Q: What does r2SCAN+D3(BJ)-ATM give for CaMg2ZnBi2N6 [P1]?
A: The mean electron effective mass is 0.14 m_e.

Q: What does optB88-vdW give for Ba2Cl2S [P-3m1]?
A: The mean electron effective mass is 0.65 m_e.

Task: estimate the DFT-r2SCAN result for HgKLiS2 [I-4m2].
Answer: mean electron effective mass 0.23 m_e

Q: What does vdW-DF-C09 give for O6PtSrW [P312] (remark: doubtful)?
A: The mean electron effective mass is 2.40 m_e.

Task: estimate the PBEsol+D3 result for Cd5In2S8 [I-4m2].
Answer: mean electron effective mass 0.15 m_e

Q: What does TASK give for Cs2RbRhF6 [R-3] (remark: doubtful)?
A: The mean electron effective mass is 3.20 m_e.

Task: estimate the r2SCAN+D3(BJ) result for BiCaIMg [R-3m].
Answer: mean electron effective mass 0.37 m_e

Task: estimate the DFT-r2SCAN result for ordered SrGe2Te2.5S0.5 [C2/m] (remark: doubtful).
Answer: mean electron effective mass 0.13 m_e

Q: What does DFT-HSE06 give for Pb3Se4Zn [I-42m] (remark: doubtful)?
A: The mean electron effective mass is 0.55 m_e.

Q: What does r2SCAN+D3(BJ) give for SrCu2Te2 [I4/mmm]?
A: The mean electron effective mass is 0.24 m_e.

Task: estimate the vdW-DF3-opt2 result for AsGa2InP2 [I-4m2].
Answer: mean electron effective mass 0.04 m_e

Q: What does DFT-PBEsol give for Na2O4SiSr [I-42m]?
A: The mean electron effective mass is 0.42 m_e.

Task: estimate the DFT-r2SCAN result for LaPtSb [F-43m].
Answer: mean electron effective mass 0.03 m_e

Task: estimate the r2SCAN+D4 result for CaLuNO [Pmma].
Answer: mean electron effective mass 0.36 m_e

Task: estimate the DFT-r2SCAN result for Na6OTe2 [P-3m1].
Answer: mean electron effective mass 0.24 m_e

Q: What does DFT (LDA) give for BaCaNbO6Sc [F-43m]?
A: The mean electron effective mass is 0.58 m_e.